First-principles data

When N substituting for O (NO) (site 5 of 5) in zinc indium oxide Zn₂In₂O₅ (space group No. 160) (1 in 20) is calculated with r²SCAN, the length of lattice vector a is 3.440 angstrom, the unit cell dimension c is 34.07 angstrom, the mean dopant–nearest-neighbour distance is 2.022 angstrom and the relative change in volume per atom is 0.285 %.
We ran GGA-PBEsol on Sb substituting for Sn (SbSn) (next to 1 Ge, 1 Si and 2 Sn) in Sn₃Ge₅Si₆ (space group No. 1) (1 in 6) and found that its N(E) within ~0.4 eV of EF is 0.202 states/eV per atom.
When the (100) surface of FePt₄Ni₃ intermetallic (space group No. 139) (5.7 Å film) is calculated with r²SCAN, the surface energy per unit area is 2.3 J/m².
We ran r²SCAN on Fe substituting for Ni in Pd6NiCu (space group P4/mmm) (1 in 4) and found that its N(E) within ~0.4 eV of EF is 0.993 states/eV per atom, its spin polarisation in the vicinity of the Fermi level is -36.17 %, its net μ_spin per cell is 12.89 Bohr magnetons and its maximum site-projected spin moment is 3.586 Bohr magnetons.
When the (110) surface of Y₃Ru₂Au intermetallic (space group No. 123) (9.6 Å film) is calculated with GGA-PBEsol, the surface energy per unit area is 1.5 J/m².
When Sr₄CaZn intermetallic (space group No. 123) is calculated with PET-OMat-S (machine-learned potential), the G_VRH is 8.90 GPa, the Young's modulus (Voigt–Reuss–Hill average) is 22.23 GPa, the elastic stiffness coefficient c11 is 32.27 GPa, the elastic stiffness coefficient c12 is 3.10 GPa, the elastic stiffness coefficient c13 is 9.77 GPa and the elastic stiffness coefficient c33 is 23.11 GPa.
We ran BEEF-vdW on Fe substituting for Cu (FeCu) in stannite-type copper zinc germanium selenide (1 in 8) (remark: doubtful: it includes the strain energy of another functional's geometry) and found that its substitution energy E_sub is 0.5 eV.
We ran MACE-MPA-0 (machine-learned potential) on Se substituting for Cl (1-fold site) in K4Ru2OCl10 (space group I4/mmm) (1 in 20) and found that its substitution energy E_sub is 1.8 eV.